Calculated properties

crystal, space group, method, electron density-of-states effective mass [mₑ], effective density of states for electrons at T = 300 K [per cm³], gap to the next-higher conduction band [eV], effective hole mass [mₑ], hole DOS effective mass [mₑ], effective valence band density of states (300 K) [per cm³]
GaY3S6, Cmc21, DFT-r2SCAN, 1.8, 6e+19, 0.00, 0.92, 1.8, 6e+19
C14H13N3O, P21, r²SCAN+rVV10, 5.5, 3.2e+20, 0.00, 4.9, 4.5, 2.4e+20